{"compound": "vacancy-compensated Be-doped Hf₀.₅Zr₀.₅O₂ in the antipolar Pbca structure, 3.12% Be on cation sites, 1.56% V_O on O sites", "system": "coherent with the (111) plane of the polar phase at +2% biaxial strain, in its own most stable orientation, one SQS supercell (Zr₁₆Hf₁₅BeO₆₃)", "method": "HSE06 on r2SCAN+rVV10 geometries", "remark": "not checked against measurements", "top of the occupied states relative to that of the polar orthorhombic Pca2_1 film, anion-aligned [eV]": -0.09, "lowest unoccupied level relative to that of the polar Pca21 film, aligned at the anions [eV]": -0.10}